HISS run on rhombohedral Rh2PtNiAl4 [R-3m, #166] finished: calculated band gap = 0.0 eV
GLLB-SC run on tetragonal SnSi3 [P-4m2, #115], at 1 GPa finished: calculated band gap = 0.4 eV
HSE12s run on rhombohedral Ga5N2As2Sb [R3m, #160], ε_biax = +1% in the (0001) plane finished: calculated band gap = 0.0 eV
DFT (r2SCAN) run on hexagonal Hf4AlSiC2 [P-6m2, #187], lattice fixed to that of Ti4AlSiC2 finished: calculated band gap = 0.0 eV